Calculated properties

compound; space group; case; method; remark; result
3C-SiC; -; P-B pair (P_Si–B_C), 3C polytype, charge +1, spin 1/2, about Cs symmetry, nucleus: C with 4 Si at 1.88 to 1.89 Å, 3.08 Å from the atom with the most spin, mean of 2 alike; r2SCAN on HSE06 geometries; "probably depends on the cell's size; in a test radical the isotropic part was over 25% off the all-electron value"; "¹³C isotropic hyperfine parameter a_iso 3.81 MHz; dipolar part of the ¹³C hyperfine interaction, (A∥ − A_iso)/2 2.61 MHz"
C; Fd-3m; O on C's site next to a vacancy of C, charge +1, spin 1/2, about Cs symmetry, nucleus: C with 4 C at 1.53 to 1.55 Å, 2.42 Å from the atom with the most spin, mean of 2 alike, the higher in isotropic coupling's size of 2 such; PBEsol on HSE06 geometries; may be spin-contaminated; "¹³C isotropic hyperfine parameter a_iso 23.5 MHz; dipolar part of the ¹³C hyperfine interaction, (A∥ − A_iso)/2 3.89 MHz; Voronoi atomic spin population ρ 0.030 electrons"